Compound & Space group & Case & Method & Result \\
\hline
rhombohedral PtAu2AgIn2 & #160 & at 6 gigapascals & SevenNet-0 (machine-learned potential) & average volume per atom 20.8 A^3/atom \\
rhombohedral Ag6Cu & #148 & - & PBEsol+SOC & electronic DOS in a window of about ±0.2 eV centered on the Fermi energy 0.270 states/eV per atom \\